Simulation summary

Ni3Sn4 (R-3m) was studied in PBEsol+SOC, where its plasma energy ħω_p equals 6.1 eV, its rms Fermi velocity equals 0.83 ×10⁶ m/s, its logarithmic average phonon frequency ω_log equals 14 meV, its Allen–Dynes root-mean-square phonon frequency ω_2 equals 16 meV, its electron-phonon coupling constant λ times mean square phonon energy equals 62 meV² and its energy below which phonons contribute 50% of the EPC constant λ equals 14 meV. Within r2SCAN meta-GGA, Zr2PdCu3In2 (P-4m2) is found to have an ω_p (E ∥ a) of 4.0 eV and a c-axis plasma frequency of 4.0 eV.